r²SCAN+rVV10 run on bare Cu(111), O atom (bonded to C and Al) of intact adsorbed Al(OMe)3, coverage 1.14 per nm² finished: d(O–C) = 1.40 Å, d(O–Al) = 1.70 Å, z coordinate relative to the highest non-hydrogen atom of the slab without adsorbate = 3.4 Å
r²SCAN+rVV10 run on bare W(110) slab, O atom (in C5H7CuO2; bonded to C and Cu, and to W of the surface) of the adsorbed product of the step Cu(acac)2 → Cu(acac)* + acac*, coverage 0.88 per nm² (remark: the product may have lower forms) finished: d(O–C) = 1.44 Å, d(O–Cu) = 2.00 Å, adsorbate–substrate bond distance d(O–W) = 2.01 Å, z coordinate relative to the highest non-hydrogen atom of the slab without adsorbate = 2.0 Å